Simulation summary

1. hexagonal Hf6Sb2Zn (P-62m): DFT (r2SCAN) plasma frequency 2.80 eV, rms Fermi velocity 4.10 ×10⁵ m/s, resistivity times mean free path 25.7 ×10⁻¹⁶ Ω m², lowest plasma frequency 1.73 eV, highest plasma frequency 4.19 eV, resistivity times mean free path along best axis 11.5 ×10⁻¹⁶ Ω m²